3-atom Ti cluster on the bare, p(2×2)-reconstructed Ge(100) surface with buckled dimers, most stable structure found, including reactions with the surface by r2SCAN+rVV10 (remark: an atom lies within the surface; it reacts with the surface, and a lower structure may well be missing) -> d_min(Ti-Ti) in the cluster 2.69 Å, shortest interatomic distance to Ge in the surface 2.50 Å, net Bader charge of the cluster 3.44 e, Hirshfeld net spin population N↑ − N↓ of the cluster 1.8 μB, metal–support adhesion energy of the whole cluster, with the free cluster held in its adsorbed shape (positive if bound) 11.99 eV